Calculated properties

Crystal & Case & Method & Remark & Result \\
\hline
OH-covered SiO$_{2}$ (101) surface (α-cristobalite model) with 4.9 (Si-O)3Si-OH groups per nm² & etch step (*O)2SiF2 + HCl(g) + H2O(g) → (*O)SiClF2 + *OH + H2O(g) (HCl breaking the Si-O back bond, with H2O as the proton's relay; once the site has reacted with 1 HF), in-plane supercell area: 1.63 nm2 & r2SCAN+rVV10 & not checked against measurements & reaction energy from the separated reactants to the separated products 0.26 eV; reaction energy from the separated reactants to the separated products, at the best site found 0.02 eV; reaction energy to the adsorbed products, referenced to the separated reactants, excluding desorption -0.38 eV \\
gaseous Sb(OMe)3⁻ & doublet, anion of: trimethoxoantimony & ωB97X-D3(BJ) & - & vibrational zero-point energy 3.328 eV \\
α-germanium telluride & Se at the Te position, using elemental reference phases for the atomic chemical potentials & HSE06 hybrid DFT & not checked against measurements & formation energy for E$_{F}$ in the middle of the band gap -0.19 eV; ground-state defect charge for E$_{F}$ − E$_{V}$ = E$_{g}$/2 0.00 e; defect formation energy at the valence band maximum (q = 0) -0.19 eV \\
polar orthorhombic (Pca21) Hf0.5Zr0.5O2 with Sc on 6.25% of the cation sites and compensating vacancies on 1.56% of the O sites & (111) film at +3% biaxial strain, one quasi-random Hf15Zr15Sc2O63 cell, uniform polarization reversal with the polar and spacer layers swapping roles & HSE06 on r2SCAN+rVV10 geometries & not checked against measurements; the band's highest image may be no saddle; may be too low, as this method's own top may lie elsewhere & energy barrier for polarization reversal 15.2 meV per formula unit \\